First-principles data

Formula; Space group; Theory; Electronic band gap at the r2SCAN level without SOC [eV]
BaCu2HfSe4; I222; DFT-r2SCAN; 1.40
C7H7BBr2O4; P-1; DFT-r2SCAN; 2.67
K3Th2NpN6; C2/m; DFT-r2SCAN; 0.82
C5H8N2O3; P21; DFT-r2SCAN; 4.85
CsRb3Ag2Bi2; Pm; DFT-r2SCAN; 1.16
C9H14ClN3O3; P21; DFT-r2SCAN; 3.60
TlVO2(TeO3); Pna21; DFT-r2SCAN; 2.65
CsSbS2; P21/c; DFT-r2SCAN; 2.18